Computed values

Within r2SCAN, Pt2Si (space group I4/mmm) (in tension along [001], other stresses relaxed) is found to have a lowest phonon frequency (over a small supercell's wavevectors without the translations, negative if imaginary, at 12.5% tensile strain) of 1.45 THz and a lowest phonon frequency (over a small supercell's wavevectors without the translations, negative if imaginary, at 15% tensile strain) of 1.16 THz.